| crystal | space group | case | method | remark | result |
|---|---|---|---|---|---|
| Ba<sub>2</sub>FeNbO<sub>6</sub> | P4/mmm, tetragonal | uniaxial [001] strain of +2.4% | r2SCAN | not the ground state | mean ε<sub>trans</sub> -0.530 % |
| AgSe | Fm-3m, cubic | - | PET-OMAD-S (machine-learned potential) | - | volume per atom 19.5 A^3/atom |
| Ca<sub>2</sub>FeNbO<sub>6</sub> | Pmm2, orthorhombic | - | PET-OMat-S (machine-learned potential) | - | polycrystalline shear modulus in the Voigt-Reuss-Hill approximation 41.67 GPa; Young's modulus (Voigt–Reuss–Hill average) 109.0 GPa; Poisson's ratio (Voigt–Reuss–Hill average) 0.308; longitudinal acoustic velocity (polycrystalline average) 6.010 km/s; aggregate shear-wave velocity V<sub>S</sub> 3.164 km/s; elastic-constant Debye temperature T<sub>D</sub> 448.4 K |
| CdZnO<sub>2</sub> | P3m1, trigonal | +2% biaxial strain in (0001), no Poisson relaxation | PET-OMat-S (machine-learned potential) | without LO-TO splitting | highest-frequency Γ mode without LO–TO splitting 482 cm⁻¹ |